Calculated properties

hydroxylated m-HfO2(-111) surface (OH coverage: 2.3 nm⁻² terminal, 2.3 nm⁻² bridging), band of the Zr-O stretch of O bonded to two Hf and Zr (mixed with the skeletal bend at Hf bonded to Cl and six O; one mode per cell) at the reacting site after the step O-H* + ZrCl4 → O-ZrCl3* + HCl, simulation cell of 1.3 nm² by DFT (PBEsol) (remark: the product may have lower forms) → bond length averaged over the stretching bonds 1.995 angstrom
NH2/NH-terminated amorphous Si3N4 (4.3 NH2/nm², 4.3 NH/nm²), band of the antisymmetric C-H stretch of CH3 bonded to Si (6 modes per cell) at the reacting site after the step N-H* + SiMe3(NMe2) → N-SiMe3* + HNMe2, simulation cell of 1.2 nm² by rev-vdW-DF2 (remark: one small patch, and a learned potential made the glass; the product may have lower forms) → bond length averaged over the stretching bonds 1.103 angstrom
hydroxylated (101) face of α-cristobalite SiO2 with 4.9 OH nm⁻² present as single silanols, band of the O-H stretch of weakly hydrogen-bonded OH bonded to Si (the lower in wavenumber of 2 such; 3 modes per cell) at the reacting site before the step O-SiMe3* + WF6 → O-WF5* + SiMe3F (earlier: SiMe3(NMe2) binds at O-H and loses NMe2 as HNMe2), simulation cell of 1.6 nm² by rev-vdW-DF2 → bond length averaged over the stretching bonds 0.981 angstrom
Si(110) covered with hydrogen except at the reacting site, band of the Si-H stretch of SiH bonded to Ge and two Si (one mode per cell) beside the reacting site before the step SiH4(g) → SiH3* + H* (at two bonded surface atoms (bare Ge and bare Ge)), simulation cell of 1.3 nm² by rev-vdW-DF2 → bond length averaged over the stretching bonds 1.511 angstrom